At the PBEsol on r²SCAN+rVV10 geometries level, a slab model of the orthorhombic Pca21 Hf$_{0.5}$Zr$_{0.5}$O$_2$ (011) surface (free-standing, 8 cation layers) (polar axis c, Hf and Zr in alternate planes, with 1 × (O replaced by NH) on each face per 37 Å² cell) (remark: not checked against measurements; includes the effect of the field from its faces' net charge; it may have no barrier to the lower form; only metastable) shows an excess energy normalised to surface area, averaged over both sides, taking the crystal and free NH$_3$ and H$_2$O at 0 K as zero of 2.066 J m-2 and an energy with respect to the bulk monoclinic (P21/c) phase and isolated NH$_3$ and H$_2$O molecules at 0 K of 659.4 meV per cation. According to HSE06 on r²SCAN+rVV10 geometries, a slab model of the orthorhombic Pca21 HfO$_2$ (001) surface (free-standing, 6 cation layers) (polar axis c, with 2 H2O taken up on each face per 26 Å² cell, faces named by its polarization as cut) (remark: not checked against measurements; the film left that phase as it relaxed, and what it became depends on the search) has a surface excess energy per unit area relative to the parent crystal and gaseous H$_2$O at 0 K, averaged over both sides of -0.150 J m-2 and an E$_{rel}$ w.r.t. monoclinic P21/c bulk and H$_2$O(g) at 0 K of 31.6 meV per cation. According to PBEsol on r²SCAN+rVV10 geometries, an isolated GeO$_2$(100) slab of 2 cation planes built from the α-PbO$_2$-like Pbcn phase (indexed on a 4.3 × 5.3 × 4.8 Å cell, bare) (remark: not checked against measurements; the film left that phase as it relaxed, and what it became depends on the search) has a surface excess energy per unit area relative to the parent crystal, averaged over both sides of 1.432 J m-2, a formation energy from the bulk rutile polymorph (P42/mnm) of 1233.2 meV per cation and an absolute difference in E$_{vac}$ between the top and bottom surfaces of 0.00 eV. At the PBEsol on r²SCAN+rVV10 geometries level, a free-standing (111) film of 5 cation layers cut from polar orthorhombic (Pca21) ZrO2 (polar axis c, with 1 HCl taken up on each face per 46 Å² cell) (remark: not checked against measurements; includes the effect of the field from its faces' net charge; it may have no barrier to the lower form; only metastable) shows a surface excess energy per unit area relative to the parent crystal and gaseous HCl at 0 K, averaged over both sides of 0.679 J m-2 and a ΔE$_{ads}$ per HCl vs. the bare slab (exothermic if negative) of -1.749 eV.